Simulation summary

Task: estimate the r2SCAN result for CeTcPH (space group P4/nmm).
Answer: 3p orbital population per P atom (occupied states) 3.4, occupied P 3p band centre relative to EF -4.35 eV, 1s orbital population per H atom (occupied states) 1.1 and occupied H 1s band centre relative to EF -4.46 eV

Q: What does r2SCAN give for GaHf2 (space group I4/mcm, tetragonal) (remark: metallic, and in good metals electrons carry most of the heat)?
A: The electronic thermal conductivity from the Wiedemann–Franz law at 300 K is 20 W/(m K), the bulk-to-shear modulus ratio is 1.76, the longitudinal sound velocity vL is 4.27 km/s, the transverse sound velocity is 2.43 km/s, the mean acoustic wave velocity is 2.70 km/s, the T_Debye is 298 K and the minimal lattice thermal conductivity (k_min) is 0.70 W/(m K).

Task: estimate the r²SCAN+rVV10 result for C7H8CdN4O5S (space group P21).
Answer: electron effective mass at 15° from the a axis 1.7 mₑ, electron m* at 15° relative to the a–b plane normal 5.1 mₑ and effective mass of electrons along the crystallographic b axis 23 mₑ

Q: What does r2SCAN give for SnZrSrBaO6 (space group F-43m, cubic)?
A: The bulk modulus B0 is 165 GPa.

Task: estimate the r²SCAN+rVV10 result for SrLa3P4 (space group P2/c).
Answer: partial DOS of Sr 4d states at EF per eV and Sr atom 0.32, partial DOS of La 5d states at EF per eV and La atom 0.19, partial DOS of La 4f states at EF per eV and La atom 0.16 and partial DOS of P 3p states at EF per eV and P atom 1.22

Task: estimate the r2SCAN result for La2Pt3CuGe4 (space group P-4m2).
Answer: magnitude of the Cu quadrupole coupling constant 1.68 MHz and highest nuclear quadrupole resonance frequency of copper 0.842 MHz

Q: What does r2SCAN give for CeNi2As2 (space group I4/mmm)?
A: The mean Bader atomic volume of cerium is 20.0 Å^3, the mean Bader atomic volume of nickel is 12.6 Å^3 and the mean Bader atomic volume of arsenic is 19.2 Å^3.

Q: What does r2SCAN give for RhPt2S4 (space group Imma, orthorhombic)?
A: The real permittivity ε′ at 633 nm is 6.5 and the ε″(633 nm) is 20.

Task: estimate the r2SCAN result for Ag3SbO4 (space group P4_122, tetragonal).
Answer: electric field gradient Vzz at Sb 4.44 ×10²¹ V/m², asymmetry parameter of the electric field gradient at Sb 0.08, magnitude of the Sb quadrupole coupling constant 58.3 MHz and highest nuclear quadrupole resonance frequency of antimony 17.5 MHz

Task: estimate the r²SCAN+rVV10 result for Y2TmK3S6 (space group C2/m, monoclinic).
Answer: electron effective mass 0.56 mₑ

Q: What does r2SCAN give for ZnS2O7 (space group P-1, triclinic)?
A: The bulk modulus B0 is 33 GPa.

Task: estimate the r2SCAN result for KCuPdO2 (space group Imma).
Answer: density of states effective mass for electrons 7.7 mₑ, conduction band effective density of states Nc at 300 K 5.4e+20 cm⁻³, E_CB2 − E_CB1 0.00 eV, valence-band hole effective mass 1.4 mₑ, mdh* 1.8 mₑ and Nv at 300 K 5.9e+19 cm⁻³